Calculated properties

## a free-standing (110) film of 5 cation layers cut from polar orthorhombic (Pca21) HfO2, polar axis c, bare
HSE06 on r2SCAN+rVV10 geometries results
remark: not checked against measurements; the k-mesh can miss a band edge
depth of the valence band maximum below the higher of the two surface vacuum levels: 6.16 eV
ionisation energy I measured to the lower of the slab's two vacuum levels: 6.06 eV
EA (higher-vacuum-level surface): 1.63 eV
electron affinity E_ea of the termination with the lower vacuum energy: 1.52 eV
calculated VBM–CBM gap (counting any surface states): 4.53 eV

## slab model of the orthorhombic Pca21 ZrO2 (111) surface (free-standing, 5 cation layers), polar axis ∥ c, biaxial strain ε = +3%, 1 × (OH⁻ on the +P face, H⁺ on the −P face) added per 49 Å² surface cell
one-shot HSE06 on r2SCAN+rVV10 orbitals and geometries results
remark: this method missed its lab check; sensitive to the arrangement of H; the k-mesh can miss a band edge
bulk-based ionization potential (IP) of the positive polar face: 7.74 eV
IP (bulk VBM, P⁻ surface): 6.95 eV

## freestanding (010)-oriented monoclinic Hf0.5Zr0.5O2 (P21/c) thin film with a thickness of 6 cation layers, ordering: alternating Hf/Zr planes, surface substitution: O → 2 Cl, substitutions per face per cell: 1, cell area: 27 Å²
one-shot HSE06 on r2SCAN+rVV10 orbitals and geometries results
remark: this method missed its lab check; the k-mesh can miss a band edge
E_vac − E_VBM(bulk) on the side with the higher vacuum level: 9.29 eV
ionization energy from the bulk VBM at the surface with the lower vacuum level: 8.89 eV